interstitial O at the asymmetric 52.2° grain boundary (3 -4 0)/(2 -11 10) (Σ75) in fcc Ir, site ranked 94 of 132 from the most stable by a learned potential, 0.9 solute atoms per nm²
functional: DFT-r2SCAN
remark: not checked against measurements; the solute changed the boundary's structure
segregation energy, E_seg = E(segregated) − E(most stable site in bulk Ir): -0.85 eV